Relaxed structures from a DFT study of these cases:
- C on O's site with added H near the interface of amorphous HfO2 on amorphous InGaZnO4
- C on O's site near the interface of amorphous HfO2 on amorphous InGaZnO4

They can include metastable forms and reference structures, such as a clean host or a free molecule. Learned potentials proposed many of the starting structures, and made any amorphous part.

A periodic cell (CGa20HHf40In20O159Zn20, charge +3), relaxed in r2SCAN:
261
Lattice="11 0 0 0 11 0 0 0 26.3517" pbc="T T T"
O 7.899 1.087 0.083
O 6.079 8.444 0.096
In 1.757 9.345 0.242
O 5.232 0.105 0.474
O 4.404 5.733 0.46
Ga 0.859 4.392 0.717
O 3.47 8.3 0.681
In 9.569 2.205 0.915
O 10.369 5.619 0.868
Zn 5.28 2.036 0.992
O 0.271 7.98 1.125
O 7.235 5.502 1.605
Zn 7.039 7.563 1.563
O 7.645 9.806 1.551
In 4.884 9.596 1.838
In 1.907 1.08 1.912
In 9.733 9.62 1.861
O 0.787 10.323 1.857
O 0.757 2.875 1.97
O 1.861 5.413 1.977
Zn 7.301 0.621 2.098
O 3.691 2.182 2.165
In 3.651 6.65 2.212
Ga 9.014 5.544 2.257
O 8.848 7.505 2.267
O 6.618 2.438 2.418
Ga 0.692 6.817 2.499
O 9.291 0.88 2.639
Zn 6.187 4.271 2.65
O 9.237 3.692 2.651
O 5.404 7.763 2.741
Zn 2.97 3.823 2.798
O 3.255 10.488 2.822
O 2.032 7.86 3.168
O 4.576 4.89 3.4
O 5.885 10.868 3.43
O 10.5 5.957 3.64
Ga 1.687 9.659 3.576
Zn 4.29 1 3.689
Zn 8.176 2.461 3.84
In 0.141 3.871 3.795
O 10.39 9.316 3.916
O 1.302 0.633 4.093
O 7.734 5.939 4.339
O 2.06 3.977 4.516
In 9.166 7.637 4.47
In 10.256 0.4 4.564
In 5.847 7.117 4.653
O 3.747 6.784 4.924
Ga 6.871 10.325 4.85
O 7.311 8.59 4.997
O 10.253 2.59 5.148
O 8.232 0.575 5.212
O 6.944 3.102 5.226
O 3.836 1.768 5.399
In 3.749 4.728 5.452
O 2.17 9.455 5.452
Ga 7.368 4.794 5.719
In 2.113 0.657 6.077
Zn 5.526 2.09 6.11
Ga 3.069 7.976 6.092
O 5.75 5.561 6.212
O 6.07 0.031 6.399
O 10.002 7.559 6.399
O 0.043 10.759 6.455
Zn 0.491 8.822 6.623
O 4.796 8.45 6.743
Ga 10.692 2.997 6.895
Ga 7.85 0.906 7.04
O 0.22 4.727 7.141
O 8.476 4.919 7.173
O 1.871 7.377 7.338
Ga 9.94 6.047 7.38
O 3.409 4.359 7.461
Ga 4.954 10.086 7.514
O 1.079 1.915 7.623
Zn 5.701 6.925 7.6
O 9.231 2.11 7.69
O 3.294 10.864 7.736
O 6.554 2.089 7.864
Zn 1.851 5.511 7.894
O 8.545 10.543 8.06
In 10.489 0.355 8.392
O 7.29 7.217 8.62
In 7.808 3.578 8.675
O 0.802 9.569 8.759
Ga 4.307 4.45 9.107
O 4.616 6.381 9.123
O 10.462 6.551 9.132
Zn 2.118 2.206 9.185
In 7.804 9.089 9.221
Ga 2.522 10.074 9.238
O 5.75 10.401 9.186
Zn 5.409 1.407 9.278
O 3.979 2.636 9.619
O 6.168 4.391 9.698
O 9.427 3.909 9.845
Ga 0.123 8.182 9.77
O 3.736 8.831 9.842
O 2.48 5.342 9.866
Ga 3.267 7.052 10.302
O 2.473 0.47 10.42
O 10.405 0.816 10.37
In 6.36 6.425 10.418
O 9.544 8.817 10.429
Ga 9.751 5.556 10.524
O 1.547 7.761 10.849
Ga 5.135 9.558 10.842
O 1.423 2.891 10.911
O 6.715 8.579 11.022
O 6.251 1.072 11.085
In 10.365 2.78 11.406
O 8.256 6.186 11.392
Zn 0.853 0.217 11.525
Ga 1.794 4.649 11.486
In 3.43 2.015 11.797
O 10.908 4.948 11.826
O 4.58 6.798 11.797
In 8.555 0.92 12.085
C 5.573 1.363 12.12
O 3.509 4.057 12.121
In 8.747 8.206 12.276
O 4.669 9.818 12.585
H 5.921 3.835 12.694
Ga 1.38 7.939 12.729
O 2.019 6.053 12.848
O 1.092 9.786 12.765
O 10.79 1.26 13.006
Ga 3.939 5.549 13.036
O 8.763 10.108 13.05
O 6.214 1.241 13.229
Zn 7.729 5.437 13.178
O 10.602 7.414 13.207
O 5.978 4.578 13.306
Zn 5.673 8.39 13.433
O 2.521 1.188 13.45
O 7.381 7.396 13.66
Zn 2.991 10.259 13.754
Zn 10.51 10.301 13.779
O 0.99 3.769 13.966
O 9.226 4.659 14.025
Hf 0.124 5.564 14.035
O 2.646 8.259 14.118
Hf 0.98 1.937 14.538
O 4.16 5.577 14.88
Hf 6.413 1.236 15.246
O 5.091 8.268 15.285
Zn 8.228 7.124 15.387
O 0.052 10.946 15.528
O 4.708 2.394 15.555
O 10.073 2.432 15.622
O 7.288 3.02 15.561
Hf 5.589 4.274 15.599
O 1.493 6.169 15.602
Hf 3.321 7.29 15.647
O 7.984 0.17 15.675
O 2.678 10.643 15.721
O 9.904 6.096 15.888
O 7.074 5.62 15.991
O 5.258 10.823 16.028
Hf 8.977 4.153 16.058
O 2.027 2.233 16.319
Hf 9.514 0.83 16.648
O 7.796 8.432 16.705
Hf 3.761 1.044 16.861
Hf 5.947 9.103 16.907
Hf 1.236 9.9 16.933
O 10.783 8.303 17.161
Hf 0.414 6.383 17.305
O 2.501 8.215 17.257
O 10.837 4.248 17.374
O 5.261 4.377 17.517
O 5.124 7.414 17.771
Hf 1.655 3.371 17.902
O 8.271 4.568 17.938
O 10.563 10.658 18.039
O 5.595 1.43 18.069
Hf 6.691 5.967 18.218
O 2.472 10.851 18.215
O 9.219 2.027 18.268
Hf 9.112 8.808 18.298
O 1.998 5.354 18.455
O 8.057 10.537 18.539
O 3.31 2.393 18.558
O 5.195 9.847 18.701
O 0.763 2.177 19.137
O 8.022 7.257 19.096
Hf 5.173 3.198 19.242
Hf 9.785 3.869 19.233
O 10.504 6.14 19.209
Hf 3.592 8.559 19.151
Hf 9.68 0.631 19.737
O 1.626 7.962 19.733
Hf 6.284 0.314 19.832
O 5.814 5.256 19.807
Hf 2.508 0.913 20.007
O 9.933 8.811 20.117
O 6.832 2.481 20.174
Hf 1.347 5.962 20.362
O 4.539 1.297 20.513
O 8.552 4.852 20.452
O 3.021 9.984 20.612
O 0.497 0.175 20.703
O 0.376 4.237 20.722
O 4.28 7.559 20.655
O 9.579 2.404 20.805
O 4.137 3.831 20.873
Hf 9.222 6.729 20.905
O 8.133 0.204 20.956
Hf 0.695 9.162 21.201
O 5.984 9.982 21.507
O 2.235 2.134 21.6
Hf 7.61 3.552 21.74
Hf 4.682 5.699 21.662
O 0.138 7.049 21.752
O 7.875 7.856 21.844
Hf 0.326 2.49 21.935
O 2.53 5.959 21.97
O 6.54 5.201 22.324
Hf 4.191 9.262 22.346
Hf 4.165 2.398 22.435
Hf 7.903 9.802 22.434
O 2.104 8.698 22.627
O 10.085 9.566 22.626
O 8.979 5.659 22.813
O 3.984 0.251 22.892
O 6.216 2.465 22.887
O 5.096 7.429 23.1
O 8.785 2.938 23.283
O 4.173 4.342 23.272
O 0.517 0.96 23.463
Hf 1.556 6.956 23.488
O 0.473 3.576 23.555
Hf 7.266 6.744 23.557
O 8.528 0.158 24.032
O 7.288 8.789 24.13
O 3.315 2.171 24.379
Hf 9.694 4.507 24.392
Hf 10.407 10.49 24.429
O 3.988 9.294 24.529
O 6.136 0.352 24.569
Hf 7.358 2.022 24.596
O 0.106 6.088 24.629
O 2.97 6.367 24.725
Hf 4.143 0.274 24.92
O 5.909 5.893 24.89
O 0.621 8.685 24.9
Hf 1.222 2.105 25.026
Hf 4.016 4.374 25.247
O 8.524 6.354 25.224
Hf 4.606 7.448 25.345
O 8.265 3.626 25.632
O 5.607 3.108 25.756
Hf 7.276 10.069 25.809
O 10.753 3.363 25.91
Hf 10.165 7.332 25.9
O 9.313 9.303 25.934
O 10.834 0.833 25.967
O 2.262 3.737 26.039
O 2.395 0.419 26.116
Zn 6.9 4.872 26.185

A periodic cell (CGa20HHf40In20O159Zn20, charge +4, net moment 1 μB), relaxed in r2SCAN:
261
Lattice="11 0 0 0 11 0 0 0 26.3517" pbc="T T T"
O 7.901 1.097 0.081
O 6.082 8.454 0.094
In 1.754 9.361 0.238
O 4.413 5.74 0.448
O 5.233 0.116 0.479
Ga 0.865 4.399 0.711
O 3.472 8.317 0.668
In 9.572 2.209 0.909
O 10.379 5.634 0.862
Zn 5.28 2.047 0.986
O 0.266 7.995 1.126
O 7.658 9.817 1.547
O 7.238 5.512 1.613
Zn 7.043 7.575 1.559
In 4.89 9.606 1.842
In 1.919 1.091 1.914
In 9.739 9.616 1.868
O 0.791 10.335 1.865
O 0.765 2.882 1.965
O 1.868 5.418 1.976
Zn 7.298 0.624 2.108
O 3.699 2.204 2.174
Ga 9.025 5.557 2.249
In 3.653 6.666 2.183
O 8.844 7.512 2.284
O 6.607 2.445 2.423
Ga 0.7 6.828 2.497
O 9.251 3.707 2.639
O 9.279 0.913 2.663
Zn 6.186 4.279 2.652
O 5.404 7.77 2.738
Zn 2.981 3.844 2.812
O 3.265 10.504 2.828
O 2.048 7.865 3.163
O 4.587 4.93 3.418
O 5.903 10.869 3.46
O 10.51 5.968 3.64
Ga 1.702 9.664 3.577
Zn 4.312 1.014 3.686
Zn 8.185 2.483 3.813
In 0.149 3.88 3.782
O 10.389 9.323 3.929
O 1.305 0.644 4.098
O 7.757 5.932 4.381
O 2.064 3.996 4.531
In 9.168 7.64 4.482
In 10.262 0.409 4.572
In 5.861 7.088 4.634
Ga 6.875 10.319 4.89
O 3.768 6.819 4.986
O 7.303 8.578 5.019
O 10.277 2.615 5.167
O 6.989 3.112 5.225
O 8.254 0.557 5.255
O 3.86 1.77 5.405
In 3.751 4.758 5.463
O 2.171 9.465 5.457
Ga 7.389 4.794 5.77
In 2.128 0.665 6.065
Zn 5.561 2.102 6.082
Ga 3.092 8.019 6.146
O 5.766 5.565 6.243
O 10.009 7.569 6.418
O 6.098 0.038 6.454
O 0.054 10.772 6.476
Zn 0.489 8.838 6.622
O 4.794 8.5 6.827
Ga 10.728 3.023 6.9
Ga 7.883 0.932 7.062
O 0.207 4.748 7.26
O 8.473 4.935 7.257
Ga 9.926 6.083 7.424
O 1.871 7.429 7.386
O 3.399 4.387 7.469
O 1.098 1.925 7.638
Zn 5.733 6.964 7.596
Ga 4.957 10.14 7.576
O 9.275 2.15 7.739
O 3.274 10.874 7.741
O 6.59 2.135 7.835
Zn 1.868 5.556 7.903
O 8.569 10.613 8.155
In 10.531 0.402 8.409
O 7.301 7.295 8.643
In 7.834 3.562 8.739
O 0.762 9.595 8.833
Ga 4.331 4.498 9.087
O 4.624 6.431 9.127
Zn 2.172 2.23 9.169
O 10.379 6.568 9.21
Ga 2.504 10.083 9.236
Zn 5.453 1.497 9.264
In 7.773 9.154 9.288
O 5.715 10.513 9.288
O 4.008 2.686 9.621
O 6.182 4.451 9.667
Ga 0.094 8.199 9.847
O 2.515 5.363 9.88
O 3.716 8.853 9.867
O 9.256 3.753 10.197
Ga 3.272 7.074 10.315
O 2.533 0.488 10.403
O 10.51 0.884 10.436
In 6.361 6.458 10.416
O 9.534 8.91 10.54
Ga 9.735 5.482 10.56
O 1.489 2.903 10.9
O 1.537 7.742 10.89
Ga 5.086 9.597 10.879
O 6.535 1.648 10.963
O 6.658 8.588 11.067
O 8.248 6.162 11.401
Ga 1.865 4.65 11.488
In 8.796 0.272 11.617
In 10.528 2.816 11.607
Zn 1.032 0.296 11.659
In 3.552 1.995 11.783
O 10.964 4.958 11.819
O 4.579 6.817 11.836
C 5.821 1.554 12.002
O 3.552 4.029 12.156
In 8.762 8.064 12.338
H 5.877 3.837 12.637
O 4.646 9.866 12.622
Ga 1.378 7.902 12.771
O 0.993 9.745 12.779
O 2.045 6.01 12.89
O 10.438 1.276 13.013
O 6.453 1.282 13.085
Ga 3.976 5.532 13.06
O 2.299 1.121 13.22
Zn 7.729 5.364 13.197
O 10.614 7.333 13.241
O 8.716 9.929 13.189
O 5.974 4.54 13.289
Zn 5.642 8.327 13.37
O 7.338 7.301 13.667
Zn 2.986 10.226 13.761
O 0.891 3.632 13.873
Zn 10.452 10.181 13.851
O 9.248 4.567 13.99
Hf 0.154 5.498 14.055
O 2.61 8.251 14.17
Hf 0.895 1.835 14.586
O 4.188 5.549 14.899
Hf 6.432 1.169 15.115
O 5.074 8.27 15.228
O 4.723 2.341 15.425
Zn 8.218 7.085 15.379
O 10.986 10.935 15.518
O 7.294 2.929 15.563
Hf 5.602 4.213 15.579
O 1.512 6.1 15.617
O 2.585 10.775 15.633
O 7.917 0.071 15.706
O 10.062 2.375 15.664
Hf 3.353 7.257 15.683
O 9.902 6.053 15.849
O 7.107 5.537 15.943
O 5.217 10.82 15.967
Hf 8.96 4.112 16.06
O 2.031 2.317 16.232
Hf 9.431 0.778 16.695
O 7.769 8.355 16.718
Hf 3.779 1.082 16.818
Hf 5.943 9.107 16.852
Hf 1.235 9.911 16.91
O 10.773 8.296 17.124
O 2.505 8.259 17.227
Hf 0.386 6.367 17.293
O 10.816 4.238 17.364
O 5.258 4.346 17.484
O 5.08 7.394 17.674
Hf 1.651 3.39 17.871
O 8.263 4.56 17.933
O 10.596 10.66 18.023
O 5.564 1.412 18.052
Hf 6.688 5.965 18.186
O 2.513 10.859 18.159
O 9.203 2.017 18.284
Hf 9.113 8.777 18.29
O 1.983 5.364 18.432
O 3.306 2.409 18.512
O 8.115 10.543 18.473
O 5.241 9.811 18.67
O 0.774 2.17 19.094
O 8.008 7.242 19.1
Hf 3.591 8.57 19.133
Hf 5.171 3.196 19.229
Hf 9.782 3.85 19.233
O 10.494 6.153 19.192
Hf 9.694 0.611 19.741
O 1.625 7.968 19.711
Hf 6.268 0.311 19.815
O 5.815 5.256 19.768
Hf 2.502 0.921 19.969
O 9.929 8.825 20.1
O 6.829 2.475 20.157
Hf 1.344 5.971 20.349
O 4.534 1.302 20.487
O 8.562 4.837 20.454
O 4.282 7.551 20.618
O 3.037 9.993 20.579
O 0.519 0.168 20.681
O 0.381 4.233 20.692
O 9.594 2.382 20.807
O 8.12 0.184 20.915
O 4.141 3.837 20.855
Hf 9.213 6.72 20.905
Hf 0.694 9.161 21.188
O 5.976 9.99 21.491
O 2.238 2.135 21.57
Hf 4.68 5.706 21.646
Hf 7.596 3.548 21.733
O 0.136 7.053 21.734
O 7.876 7.866 21.834
Hf 0.336 2.497 21.934
O 2.528 5.966 21.954
O 6.54 5.209 22.301
Hf 4.189 9.273 22.334
Hf 4.159 2.401 22.422
Hf 7.898 9.809 22.427
O 2.106 8.704 22.606
O 10.084 9.58 22.608
O 8.979 5.676 22.809
O 3.984 0.259 22.882
O 6.208 2.464 22.878
O 5.091 7.435 23.079
O 8.771 2.955 23.281
O 4.17 4.348 23.257
O 0.521 0.97 23.454
O 0.471 3.588 23.547
Hf 7.266 6.753 23.547
Hf 1.561 6.962 23.48
O 8.525 0.164 24.021
O 7.278 8.796 24.12
O 3.312 2.177 24.365
Hf 9.691 4.516 24.39
Hf 10.405 10.498 24.419
O 3.991 9.304 24.516
O 6.135 0.361 24.571
Hf 7.349 2.038 24.601
O 0.108 6.096 24.616
O 2.975 6.378 24.716
Hf 4.144 0.283 24.914
O 5.91 5.901 24.875
O 0.626 8.694 24.89
Hf 1.223 2.112 25.023
Hf 4.019 4.383 25.232
O 8.526 6.365 25.22
Hf 4.611 7.462 25.332
O 8.264 3.64 25.635
O 5.607 3.114 25.744
Hf 7.282 10.077 25.805
O 10.754 3.371 25.905
Hf 10.171 7.342 25.888
O 9.315 9.309 25.922
O 10.835 0.837 25.959
O 2.266 3.747 26.029
O 2.399 0.433 26.118
Zn 6.904 4.896 26.185

A periodic cell (CGa20HHf40In20O159Zn20, charge +2, net moment 1 μB), relaxed in r2SCAN:
261
Lattice="11 0 0 0 11 0 0 0 26.3517" pbc="T T T"
O 7.909 1.088 0.068
O 6.091 8.431 0.083
In 1.766 9.333 0.24
O 4.405 5.731 0.44
O 5.232 0.1 0.466
Ga 0.853 4.383 0.715
O 3.486 8.297 0.671
O 10.349 5.593 0.833
In 9.573 2.194 0.929
Zn 5.29 2.037 1.003
O 0.293 7.953 1.113
O 7.635 9.812 1.539
O 7.228 5.483 1.637
Zn 7.04 7.548 1.563
In 4.898 9.598 1.843
O 0.793 10.307 1.843
In 1.907 1.074 1.916
In 9.731 9.62 1.861
O 0.748 2.865 1.958
O 1.865 5.405 1.964
Zn 7.314 0.618 2.121
O 3.692 2.185 2.16
Ga 9.023 5.539 2.243
In 3.67 6.641 2.207
O 8.86 7.507 2.232
O 6.646 2.433 2.397
Ga 0.716 6.816 2.506
O 9.314 0.843 2.621
O 9.243 3.681 2.652
O 5.416 7.766 2.739
Zn 2.983 3.819 2.823
Zn 6.228 4.253 2.772
O 3.257 10.486 2.811
O 2.057 7.856 3.157
O 4.572 4.914 3.402
O 5.885 10.872 3.441
O 10.5 5.957 3.617
Ga 1.692 9.652 3.575
Zn 4.286 0.995 3.69
In 0.146 3.869 3.794
Zn 8.189 2.473 3.876
O 10.402 9.309 3.91
O 1.295 0.639 4.072
O 7.746 5.971 4.369
O 2.059 4.005 4.526
In 9.177 7.639 4.472
In 10.255 0.393 4.567
In 5.861 7.167 4.675
Ga 6.866 10.361 4.881
O 3.765 6.836 4.955
O 7.337 8.633 4.982
O 6.878 3.211 5.141
O 8.216 0.656 5.193
O 10.246 2.601 5.158
O 3.837 1.759 5.393
O 2.169 9.464 5.442
In 3.759 4.778 5.461
Ga 7.368 4.845 5.771
In 2.113 0.664 6.061
Zn 5.525 2.146 6.09
Ga 3.093 8.023 6.137
O 5.764 5.638 6.258
O 6.086 0.063 6.439
O 10.027 7.554 6.398
O 0.06 10.769 6.449
Zn 0.492 8.832 6.638
O 4.804 8.529 6.789
Ga 10.708 3.01 6.899
Ga 7.868 0.932 7.052
O 0.213 4.737 7.203
O 8.472 4.941 7.239
Ga 9.937 6.072 7.413
O 1.878 7.423 7.372
O 3.393 4.41 7.462
O 1.078 1.916 7.631
Zn 5.738 7.018 7.632
Ga 4.949 10.165 7.577
O 9.255 2.14 7.739
O 3.254 10.871 7.733
O 6.577 2.151 7.812
Zn 1.85 5.554 7.912
O 8.596 10.514 7.964
In 10.507 0.371 8.391
In 7.808 3.585 8.728
O 7.3 7.376 8.665
O 0.761 9.566 8.8
Ga 4.316 4.528 9.085
O 4.604 6.46 9.138
Zn 2.151 2.226 9.163
O 10.443 6.506 9.197
Ga 2.494 10.083 9.235
Zn 5.44 1.545 9.272
In 7.77 9.245 9.343
O 5.678 10.568 9.298
O 3.974 2.717 9.604
O 6.169 4.501 9.638
Ga 0.112 8.161 9.822
O 2.492 5.381 9.896
O 3.717 8.866 9.872
O 9.261 3.773 10.147
Ga 3.269 7.088 10.344
O 2.521 0.483 10.412
O 10.531 0.831 10.416
In 6.369 6.492 10.415
O 9.558 8.807 10.531
Ga 9.745 5.485 10.579
O 1.478 2.896 10.903
O 1.546 7.778 10.908
Ga 5.071 9.632 10.893
O 6.45 1.942 10.98
O 6.601 8.565 11.119
In 8.556 0.178 11.381
O 8.259 6.171 11.413
In 10.473 2.725 11.49
Ga 1.833 4.646 11.495
Zn 1.001 0.262 11.642
In 3.515 2.002 11.77
O 10.939 4.902 11.856
O 4.556 6.822 11.87
C 5.751 1.671 11.989
O 3.52 4.04 12.174
In 8.788 8.095 12.369
O 4.636 9.877 12.643
H 5.879 3.851 12.663
Ga 1.367 7.937 12.786
O 1.026 9.781 12.839
O 2.015 6.032 12.892
O 10.592 1.34 13.035
O 6.402 1.357 13.061
Ga 3.926 5.543 13.076
O 8.724 9.987 13.142
Zn 7.731 5.375 13.178
O 2.382 1.144 13.296
O 5.979 4.546 13.323
O 10.622 7.346 13.257
Zn 5.645 8.313 13.335
O 7.357 7.306 13.684
Zn 2.995 10.24 13.768
Zn 10.419 10.358 13.789
O 0.997 3.717 13.985
O 9.242 4.604 14.026
Hf 0.153 5.517 14.065
O 2.619 8.246 14.181
Hf 0.948 1.891 14.553
O 4.173 5.545 14.918
Hf 6.465 1.185 15.069
O 5.092 8.268 15.23
Zn 8.228 7.089 15.386
O 4.755 2.336 15.461
O 0.046 10.968 15.526
O 7.305 2.951 15.554
Hf 5.607 4.22 15.582
O 1.517 6.128 15.638
O 7.976 0.126 15.679
O 10.084 2.413 15.668
Hf 3.36 7.268 15.687
O 2.677 10.7 15.688
O 9.905 6.069 15.89
O 7.092 5.561 15.984
O 5.293 10.836 15.978
Hf 8.972 4.123 16.063
O 2.072 2.267 16.271
Hf 9.485 0.807 16.672
O 7.787 8.389 16.709
Hf 3.813 1.059 16.831
Hf 5.95 9.101 16.848
Hf 1.249 9.912 16.91
O 10.787 8.302 17.145
Hf 0.406 6.375 17.306
O 2.509 8.241 17.253
O 10.836 4.242 17.382
O 5.266 4.335 17.499
O 5.096 7.392 17.694
Hf 1.668 3.376 17.87
O 8.271 4.552 17.945
O 10.586 10.653 18.031
O 5.576 1.407 18.096
Hf 6.691 5.955 18.192
O 2.499 10.853 18.187
O 9.214 2.016 18.286
Hf 9.117 8.79 18.288
O 3.317 2.4 18.541
O 2.001 5.35 18.455
O 8.094 10.537 18.509
O 5.226 9.817 18.668
O 0.78 2.175 19.105
O 8.019 7.239 19.09
Hf 3.594 8.569 19.136
Hf 5.176 3.192 19.244
Hf 9.795 3.85 19.235
O 10.504 6.14 19.21
Hf 9.688 0.612 19.739
O 1.627 7.959 19.727
Hf 6.277 0.307 19.82
O 5.809 5.257 19.782
Hf 2.509 0.919 19.981
O 9.93 8.811 20.106
O 6.836 2.477 20.177
Hf 1.349 5.959 20.358
O 4.539 1.296 20.513
O 8.561 4.834 20.451
O 4.284 7.551 20.629
O 3.038 9.987 20.591
O 0.514 0.163 20.683
O 0.379 4.231 20.718
O 9.595 2.383 20.81
O 8.127 0.189 20.936
O 4.137 3.833 20.867
Hf 9.219 6.713 20.903
Hf 0.694 9.156 21.191
O 5.981 9.974 21.496
O 2.236 2.129 21.586
Hf 7.613 3.549 21.746
Hf 4.68 5.702 21.652
O 0.135 7.046 21.746
O 7.88 7.851 21.838
Hf 0.332 2.492 21.945
O 2.531 5.965 21.965
O 6.538 5.2 22.307
Hf 4.191 9.263 22.339
Hf 4.164 2.394 22.43
Hf 7.904 9.797 22.428
O 2.105 8.701 22.612
O 10.087 9.566 22.611
O 8.974 5.645 22.807
O 3.986 0.247 22.887
O 6.214 2.466 22.884
O 5.094 7.423 23.085
O 8.786 2.934 23.289
O 4.17 4.341 23.264
O 0.518 0.956 23.455
Hf 1.552 6.961 23.489
O 0.474 3.579 23.557
Hf 7.266 6.739 23.557
O 8.529 0.149 24.019
O 7.283 8.787 24.119
O 3.314 2.168 24.369
Hf 9.685 4.51 24.409
Hf 10.406 10.483 24.426
O 3.993 9.291 24.52
O 6.137 0.353 24.562
Hf 7.356 2.028 24.603
O 0.101 6.09 24.62
O 2.968 6.368 24.714
Hf 4.144 0.272 24.92
O 5.913 5.885 24.882
O 0.624 8.681 24.89
Hf 1.219 2.094 25.028
Hf 4.007 4.37 25.238
O 8.524 6.361 25.211
Hf 4.611 7.444 25.341
O 8.24 3.645 25.625
O 5.595 3.102 25.75
Hf 7.274 10.069 25.806
O 10.741 3.341 25.903
Hf 10.163 7.331 25.902
O 9.314 9.3 25.927
O 10.836 0.816 25.956
O 2.25 3.737 26.022
O 2.396 0.418 26.106
Zn 6.855 4.858 26.225
